{"formula": "tetragonal Zr-Co-Ga compound Zr2CoGa8", "sg": "P4/mmm", "xc": "DFT-r2SCAN", "volume [Å³ per atom]": 16}
{"formula": "cubic Cs2TlBiTe3 (cesium thallium bismuth telluride)", "sg": "P213", "xc": "r2SCAN+rVV10", "volume [Å³ per atom]": 43}
{"formula": "orthorhombic Fe-Pd compound FePd8", "sg": "Immm", "xc": "DFT-r2SCAN", "volume [Å³ per atom]": 15}
{"formula": "Ru5Al8", "sg": "I4/mmm", "xc": "DFT-r2SCAN", "volume [Å³ per atom]": 14}